Formula; Functional; Energy difference ΔE with respect to the starting configuration [eV]
Si: the Si(001) surface with 1 As, 1 P and 4 H added, structure 19a564; PBEsol; -0.64
HfO2: the (−111) surface of monoclinic HfO2 with 3 F, 1 O and 2 H added, structure cf36f6; PBEsol; -0.98
SiO2: α-quartz with 1 C, 2 O and 1 H added, and 1 Si removed, in charge state +1, structure f95644; PBEsol; -1.16